First-principles data

With BEEF-vdW, we obtain for Hf2WPd [P4/mmm] a cell volume per atom of 19 Å³ per atom. With r²SCAN, we obtain for LaHgO6I [P312, trigonal] a cell volume per atom of 15 Å³ per atom.